DFT results

Task: estimate the PET-OMat-S (machine-learned potential) result for the (11-20) surface plane of cadmium tin molybdenum oxide (CdSnMoO6) (No. 149) (film thickness 5.3 Å).
Answer: surface energy 0.75 J/m2

Q: What does PBEsol give for an intermetallic CdPb(11-20) slab (No. 166) (film thickness 11.8 Å)?
A: The surface energy is 0.43 J/m2.

Q: What does PBE give for the (110) surface of HfZrO4 (I41/a) (5.4 Å film)?
A: The surface energy is 1.56 J/m2.

Q: What does MACE-MPA-0 (machine-learned potential) give for the (010) surface plane of platinum palladium silicide (PtPdSi2) (No. 31) (film thickness 5.5 Å)?
A: The surface energy is 1.46 J/m2.

Task: estimate the PBE result for a tetragonal WSi2(001) slab (film thickness 7.9 Å).
Answer: surface energy 2.42 J/m2

Q: What does PBEsol give for the (0001) surface of β-Ge3N4 (P63/m) (6.2 Å film) (remark: doubtful: it includes the strain energy of another functional's geometry)?
A: The surface energy is 2.01 J/m2.

Task: estimate the PBEsol result for the (010) surface plane of manganese cobalt phosphide (MnCoP) (No. 62) (film thickness 5.1 Å).
Answer: surface energy 2.51 J/m2

Q: What does PBE give for an alpha-Al2O3(0001) slab (No. 167) (film thickness 8.8 Å)?
A: The surface energy is 1.55 J/m2.
In experiments on Al2O3 (R-3c), the mean surface energy is 1 J/m² (from equilibrium with liquid nickel, sessile drop).

Q: What does LDA give for the (100) surface plane of praseodymium iron gallium antimonide (PrFe2GaSb) (No. 107) (film thickness 8.2 Å) (remark: doubtful)?
A: The surface energy is 1.55 J/m2.

Task: estimate the PET-OMAD-S (machine-learned potential) result for the (11-20) surface of Zr4CN3 (R-3m) (8.2 Å film).
Answer: surface energy 2.99 J/m2

Task: estimate the PBEsol result for the (111) surface plane of sodium oxide (Na2O) (No. 225) (film thickness 19.2 Å).
Answer: surface energy 0.37 J/m2

Task: estimate the LDA result for an ordered SrZr0.5Ti0.5O3(100) slab (No. 87) (film thickness 5.6 Å).
Answer: surface energy 1.19 J/m2

Task: estimate the SevenNet-l3i5 (machine-learned potential) result for an intermetallic MnFeNi(11-20) slab (No. 156) (film thickness 3.6 Å).
Answer: surface energy 2.20 J/m2

Task: estimate the r2SCAN+rVV10 result for an intermetallic TaWMo(100) slab (No. 107) (film thickness 4.8 Å).
Answer: surface energy 4.12 J/m2

Q: What does PBEsol give for the (100) surface of TaW (Cmmm) (14.4 Å film)?
A: The surface energy is 3.76 J/m2.

Q: What does PET-OMat-S (machine-learned potential) give for the (100) surface plane of palladium indium antimonide (Pd2InSb) (No. 31) (film thickness 7.9 Å)?
A: The surface energy is 0.77 J/m2.

Task: estimate the EAM (force field) result for an intermetallic MgZr(11-20) slab (No. 166) (film thickness 7.6 Å).
Answer: surface energy 1.43 J/m2

Task: estimate the vdW-DF-C09 result for the (010) surface of HfVSi4 (Amm2) (3.6 Å film) (remark: doubtful: it includes the strain energy of another functional's geometry).
Answer: surface energy 2.38 J/m2

Q: What does EAM (force field) give for an intermetallic NiMg(110) slab (No. 221) (film thickness 8.5 Å)?
A: The surface energy is 0.41 J/m2.

Task: estimate the RPBE result for the (311) surface of Co (Fm-3m) (13.8 Å film) (remark: doubtful: it includes the strain energy of another functional's geometry).
Answer: surface energy 2.31 J/m2
Experimentally, Co (Fm-3m) has a mean surface energy of 2.282 J/m² (high temperature, near melting point).

Q: What does PBEsol give for the (010) surface of HfMoAs2 (Imm2) (7.1 Å film)?
A: The surface energy is 1.91 J/m2.

Task: estimate the BLYP result for the (100) surface of GaNbO4 (I-4m2) (7.6 Å film) (remark: doubtful: it includes the strain energy of another functional's geometry).
Answer: surface energy 0.46 J/m2

Q: What does MACE-MPA-0+D3(BJ) (machine-learned potential) give for a Ga2NP(100) slab (No. 31) (film thickness 7.0 Å)?
A: The surface energy is 0.78 J/m2.

Task: estimate the PET-OMat-S (machine-learned potential) result for the (001) surface of Li3Mg2 (C2/m) (8.9 Å film).
Answer: surface energy 0.65 J/m2

Q: What does BLYP+D3(BJ) give for an ordered Sr0.5Ca0.5H2(010) slab (No. 26) (film thickness 20.8 Å)?
A: The surface energy is 1.03 J/m2.

Task: estimate the PET-OMat-S (machine-learned potential) result for the (010) surface of MnFe3 (Cmmm) (6.0 Å film).
Answer: surface energy 2.55 J/m2

Q: What does RPBE give for an ordered Mg0.8Zn0.2O(001) slab (No. 71) (film thickness 14.9 Å) (remark: doubtful: it includes the strain energy of another functional's geometry)?
A: The surface energy is 2.18 J/m2.

Task: estimate the PET-OMAD-S (machine-learned potential) result for the (10-10) surface of wurtzite InP (P63mc) (10.9 Å film).
Answer: surface energy 0.61 J/m2
In experiments on InP (F-43m), the surface energy is 0.86 J/m² (single crystal, (110) face, indentation bend fracture).

Q: What does LDA give for the (110) surface of MgTe (F-43m) (16.1 Å film) (remark: doubtful: it includes the strain energy of another functional's geometry)?
A: The surface energy is 0.42 J/m2.

Q: What does r2SCAN+D3(BJ) give for the (0001) surface plane of gray antimony (Sb) (film thickness 14.7 Å) (remark: doubtful: it includes the strain energy of another functional's geometry)?
A: The surface energy is 0.31 J/m2.

Task: estimate the non-SCC DFTB (tight binding) result for the (100) surface of SiO2 (Pna21) (5.1 Å film).
Answer: surface energy 0.92 J/m2
As measured, SiO2 (phase not stated) has a mean surface energy of 0.287 J/m² (surface free energy in vacuo).

Task: estimate the LDA result for the (11-20) surface of InGaN2 (P3m1) (10.0 Å film).
Answer: surface energy 1.55 J/m2